Q: What does DFT (PBEsol) give for Cd2WMoO8 (P2) (-1.2% uniaxial strain along [001]) (remark: doubtful: the k-points may have missed a band edge, or a crossing of bands)?
A: The effective mass of electrons is 1.66 m0.

Task: estimate the DFT (PBE) result for TiSiN2O (P21).
Answer: formation energy -1.71 eV per atom

Q: What does MACE-MPA-0 (machine-learned potential) give for LaLuAl2O6 (I-42m)?
A: The lowest zone-centre optic mode frequency (negative when imaginary) is -155.4 cm⁻¹.

Task: estimate the DFT (PBEsol) result for a free-standing 2D crystal of AsSbSeTe2 (remark: doubtful).
Answer: electron affinity 4.04 eV

Q: What does r2SCAN meta-GGA give for Li6AsPO8 (P23)?
A: The orientationally averaged effective hole mass (harmonic average) is 1.948 m0.

Task: estimate the DFT (PBEsol) result for IrAgCuAl9 (P4mm).
Answer: average volume per atom 15.1 Å³ per atom

Q: What does MACE-MPA-0 (machine-learned potential) give for BaLaCo2O6 (P4/mmm) ((001)-plane biaxial strain: +2%)?
A: The average volume per atom is 12.4 Å³ per atom.

Task: estimate the mBJ result for SrAl2HfO6 (I-42m) (on the lattice of BaAl2HfO6).
Answer: orientationally averaged effective hole mass (harmonic average) 1.245 m0